{"formula": "Ba5P2", "sg": "C2/c", "xc": "r2SCAN+rVV10", "magnetisation [T]": 0.082, "spin polarisation at Fermi level [%]": 77}
{"formula": "Ge7La3Pd2", "sg": "P2/m", "xc": "r2SCAN", "width of hyperbolic range [eV]": 0.00, "mean interband ε2 from 800 to 2500 nm": 41}
{"formula": "RbNp3O9", "sg": "P1", "xc": "r2SCAN+U", "energy of formation [eV/atom]": -2.90}
{"formula": "BRh2RuY", "sg": "P4/mmm", "xc": "r2SCAN", "resistivity times mean free path along worst axis [×10⁻¹⁶ Ω m²]": 14.7}